antifluorite lithia (311), 18.0-Å-thick slab by DFT (PBEsol) → surface energy σ 1.5 J m-2
antifluorite potassium polonide (111), 19.1-Å-thick slab by PET-MAD-S 1.6 (machine-learned potential) → surface energy σ 0.2 J m-2